Calculated properties

[DFT (PBE)] Pt1 S1 Se3 Sn1 in No. 12, atomically thin sheet, number of layers: 2: ionization energy = 5.49 eV
[r2SCAN+SOC] GeTe, (10-10) film, about 7 Å thick: ionization energy = 4.37 eV
[r2SCAN+D3(BJ)] S3 W1 in No. 130, atomically thin sheet, number of layers: 2: ionization energy = 5.97 eV
[DFT (PBEsol)] ordered Ba0.5Ca0.5F2(11-20) surface in No. 166, 8.3 Å thick: ionization energy = 6.47 eV
[DFT (PBE)] Cd1 Pb1 Te2(11-20) surface in No. 166, 6.7 Å thick: ionization energy = 4.64 eV
[HSE06@PBE] Bi1 Sb1 Se1 Te2, atomically thin sheet (remark: doubtful): ionization energy = 5.05 eV
[DFT (LDA)] GaAl4P4As in Cm, (010) surface, 3.9 Å film: ionization energy = 6.04 eV
[DFT (r2SCAN)] Br1 K1 O3(11-20) surface in No. 160, 14.8 Å thick: ionization energy = 6.69 eV
[DFT (r2SCAN)] MgZn2Se3 in P3m1, (11-20) surface, 4.1 Å film: ionization energy = 6.18 eV
[DFT (PBE)] ordered Si0.5Ge0.5(1 0 0) surface in No. 51, film thickness: 4.0 Å, termination: H: ionization energy = 5.05 eV
[DFT (LDA)] alpha-PbO, atomically thin sheet, number of layers: 2: ionization energy = 4.61 eV
[DFT (PBE)] In2GaAlSb4 in Cm, (010) surface, 6.8 Å film: ionization energy = 4.68 eV
[DFT (PBEsol)] monoclinic HfO2(0 0 1) surface in No. 14, 7.8 Å thick (remark: doubtful: the cells may differ in a second way, such as a distortion that only some of them made, so their differences needn't come from the stated change): ionization energy = 7.25 eV
[optB88-vdW] ordered GaTe0.5Se0.5 in No. 186, atomically thin sheet, number of layers: 2 (remark: doubtful): ionization energy = 5.01 eV
[SCAN] Na2 S3 Zn2(0 1 0) surface in No. 14, 7.1 Å thick: ionization energy = 5.04 eV
[HSE06@PBE] Mo1 Se1 Te1 in No. 186, atomically thin sheet, 1 layer thick (remark: doubtful): ionization energy = 4.89 eV
[optB88-vdW] S3 Sb2 in No. 166, atomically thin sheet, 1 layer thick: ionization energy = 6.08 eV
[HSE06@PBE] Al2CO in P-6m2, (11-20) surface, 8.6 Å film: ionization energy = 5.72 eV
[revPBE+D3(BJ)] Al1 H3(11-20) surface in No. 167, 9.0 Å thick: ionization energy = 6.69 eV
[RPBE] ordered Cd0.8Hg0.2Te(1 0 0) surface in No. 82, 10.3 Å thick: ionization energy = 4.89 eV
[DFT (PBE)] Al1 B1 N2(11-20) surface in No. 156, 5.7 Å thick: ionization energy = 5.25 eV
[PBE+D3(BJ)] ordered TiNCl0.5Br0.5 in No. 25, atomically thin sheet, 1 layer thick (remark: doubtful): ionization energy = 6.13 eV
[PBE+D3(BJ)] wurtzite MgTe in P63mc, (10-10) surface, 4.0 Å film: ionization energy = 5.63 eV
[DFT (PBE)] Sc2AlN3, (001) film, about 13 Å thick: ionization energy = 3.06 eV
[revPBE] Cd1 F1 P1 Zn1(11-20) surface in No. 187, 4.0 Å thick: ionization energy = 5.47 eV
[DFT (r2SCAN)] Al5 Ga1 Sb6(0 1 0) surface in No. 8, 13.2 Å thick: ionization energy = 5.00 eV
[PBE+D3(BJ)] ordered W0.5Mo0.5SSe in No. 8, atomically thin sheet, 1 layer thick: ionization energy = 5.43 eV
[DFT (PBE)] Ta2O5 in Cmmm, (010) surface, 6.6 Å film: ionization energy = 5.61 eV
[PBE+U] Ca3MnO4 in C2/m, (010) surface, 8.3 Å film: ionization energy = 2.06 eV
[DFT (PBEsol)] CsCl-type RbBr in Pm-3m, (110) surface, 11.5 Å film: ionization energy = 5.27 eV
[rev-vdW-DF2] Au1 Ge1 Sc1(11-20) surface in No. 186, 8.6 Å thick: ionization energy = 4.36 eV
[DFT (PBE)] Hf1 O4 Sn1(1 1 0) surface in No. 109, 9.7 Å thick: ionization energy = 7.84 eV